{"formula": "hexagonal BeZr6Sb2", "sg": "P-62m", "xc": "r²SCAN", "formation energy with respect to competing phases [meV atom⁻¹]": -62, "D(EF) [per eV per atom]": 0.42}
{"formula": "YCo3", "sg": "Cmcm", "xc": "r²SCAN", "E_form [eV atom⁻¹]": -0.05}
{"formula": "rhombohedral Fe2AcLaO6", "sg": "R-3", "xc": "r2SCAN+U", "maximum local magnetic moment [μB]": 3.92, "net magnetization [T]": 0.00, "ferromagnetic stabilization energy relative to the lowest competing magnetic order [meV per magnetic atom]": -261}
{"formula": "tetragonal NiSr2H2O2", "sg": "I4/mmm", "xc": "r2SCAN linear response, mean field", "Néel temperature in the mean-field approximation (linear response) [K]": 1191}